Computed values

DFT-r2SCAN predicts that an O atom (bonded to 2 Ga and 1 Zn; to 1 In, 2 Ga and 2 Zn without the defect; 2.43 Å from the defect) at an O vacancy (charge 0; the missing O was bonded to 1 In and 3 Ga; nearest metals Ga at 1.8 Å, Ga at 2.3 Å, Ga at 2.3 Å, In at 2.4 Å and Ga at 3.6 Å) in amorphous InGaZnO4 (remark: such values missed their lab check; a learned potential made the glass; it may ionize in a larger cell) has a quadrupole coupling C_Q of ¹⁷O of 3.98 MHz and a field-gradient asymmetry η of 0.35.